With DFT (LDA), we obtain for the (110) surface of CsCl-type WTa (film 11.5 angstroms in thickness) (remark: doubtful: it includes the strain energy of another functional's geometry) a surface formation energy of 3.26 J/m2.

Calculations on ordered Hf0.5Zr0.5O2 (Pmmn) with HSE06@PBE yield a theoretical band gap Eg of 6.21 eV.